| compound | symmetry | system | functional | remark | result |
|---|---|---|---|---|---|
| HfZrO4 (HZO) | #7 | F substituting for O neighboring Y substituting for Hf, polar orthorhombic phase, Hf and Zr in alternate (001) planes, charge +1, spin 1/2, on the O site with 2 Hf and 1 Zr at a mean 2.11 Å, about C1 symmetry, nucleus: Zr with 7 O at 2.09 to 2.26 Å, 2.12 Å from the atom with the most spin | DD-PBE0 on HSE06 geometries | a lower, rearranged state exists; the sign means little, as η is near 1 | quadrupole coupling eQVzz/h of ⁹¹Zr -15.2 MHz |
| α-cristobalite SiO2 (101) with silanol number αOH = 4.9 nm⁻² (single silanols) | - | surface O atom (bonded to H and Si, and to Co of the adsorbate; level with the adsorbate-free surface's top heavy atom) beside the adsorbed product of the step O-Co(C5H5)* + H2O2 → O-Co(OOH)* + CpH (earlier: CoCp2 binds at O-H and loses Cp as CpH), 0.61 nm⁻² coverage | r²SCAN+rVV10 | the product may have lower forms | bond length O-H 0.97 Å; bond length O-Si 1.66 Å; bond length O-Co (to the adsorbate) 2.13 Å |
| 4H-silicon carbide | - | F substituting for C neighboring Ge substituting for Si, 4H polytype, charge 0, spin 1/2, on the hexagonal site of Si and the quasi-cubic site of C, about C1 symmetry, nucleus: Si with 4 C at 1.89 to 1.90 Å, 2.66 Å from the atom with the most spin | HSE06 hybrid DFT | - | net spin on the atom (in its Voronoi cell) 0.067 electrons; net s spin on the atom (in its PAW sphere) 0.002 electrons; net p spin on the atom (in its PAW sphere) 0.003 electrons; net d spin on the atom (in its PAW sphere) 0.017 electrons |
| interstitial H in amorphous In-Si-Zn oxide (In:Si:Zn = 3:1:2) | - | 145-atom sample no. 5, Fermi level at the conduction band minimum, against ½H2 | HISS | a learned potential made the glass; the activation energy is too high, to judge by measurements on In-Ga-Zn oxides | lowest formation energy plus long-range migration barrier (charge +1) 0.52 eV |
| cristobalite-like germanium diselenide | #122 | Ni substituting for Ge | HSE06 hybrid DFT | - | distance from the Ni atom to its nearest neighbour, Se (charge -2) 2.39 Å; displacement of the Ni atom from the lattice site (charge -2) 0.22 Å |
| the aqueous cleavage of the Si-N bond of Si(NH2)3-NH2 (a cluster model of silicon nitride) by OH⁻ | - | 1 further explicit water, etchant at 1 mol/L, associative path | LC-ωPBE-D3(BJ)/SMD//B3LYP-D4 | this method missed its lab check; the change with temperature is unreliable; with so few waters the barrier may be far off; ωB97M-V's Si-N barriers are far below those from measured etch rates | log10 of the Eyring rate per bond in s⁻¹ (80 °C, 1 mol/L of etchant) 1.3 |
| AlN (aluminum nitride) | - | O substituting for N neighboring an Al vacancy, charge -1, C1 but nearly Cs symmetry, atom: the defect's O, with 3 Al as neighbours | r2SCAN meta-GGA | - | on-site force constant (stiffest axis, with all other atoms held) 22.8 eV/Å²; on-site force constant (middle axis, with all other atoms held) 20.7 eV/Å²; on-site force constant (softest axis, with all other atoms held) 8.21 eV/Å² |
| GaN (gallium nitride) | - | B substituting for Ga neighboring a N interstitial, charge +2, Cs symmetry, local vibrational mode: the 7th highest of 11, mostly of atoms other than the defect's N and B, in a phonon gap | r2SCAN meta-GGA | its lab check passed, but had no case like this | isotope shift of the harmonic wavenumber (¹⁰B in place of ¹¹B at the defect's B) 0.5 cm-1; isotope shift of the harmonic wavenumber (¹⁵N in place of ¹⁴N at an N 1.47 Å from the defect's B) -8.9 cm-1 |
| W solute at the Σ = 27 (115)[1-10] symmetrical tilt boundary in face-centred cubic Cu | - | Cu-site substitution, solute areal density 3.01 nm⁻² | LAK + Landauer transport | the same calculation in r2SCAN missed its lab check on pure metals' clean boundaries; may depend on the cell's size; may not be converged | specific resistance added to the clean boundary's 0.408 fΩ m²; specific resistance 0.532 fΩ m²; mean electron reflection probability 37.5 %; Landauer conductance per area 0.7045 ×10¹⁵ S/m² |
| α-Al2O3 | R-3c | Hf on Al's site next to interstitial O, charge -1, C1 symmetry | PBEsol at r²SCAN's lattice | - | mean distance from O to 2 Al neighbours (for the defect's O, 80-site cell, one k-point) 1.910 Å |
| Si44O66 model of amorphous SiOₓ with x = 1.5 | - | reaction Si-O + HCl → Si-Cl + H-O of one molecule with one Si-O bond, at one 1.66 Å bond picked for a low transition state, with the attacked Si bonded to 2 O and 2 Si, and the leaving O to 2 Si at an angle of 145° to the bond, at the transition state | r²SCAN+rVV10 | the glass is a bond-switching model | distance from the attacked Si to the leaving O 2.13 Å; distance from the attacked Si to the molecule's Cl 2.29 Å; distance from the molecule's Cl to the transferred H 2.15 Å; distance from the leaving O to the transferred H 0.98 Å |
| bare Cu2O (111) substrate | - | Cl atom (in C3H7Cl2Si; bonded to Si) of reacted Si(nPr)Cl3 (split into C3H7Cl2Si (on Cu and O) and Cl (on Cu)), 0.81 nm⁻² coverage | r²SCAN on r²SCAN+rVV10 geometries | another termination may be more stable; the surface is metastable, as it has a lower form; includes a rearrangement of the slab; other products may be lower | Bader charge of Cl (ground state) -0.75 e; Bader charge of Cl (with the core hole, counting its charge) 0.00 e; adsorbate's gain of Bader electrons with the core hole (which overstates the charge transfer) 0.21 |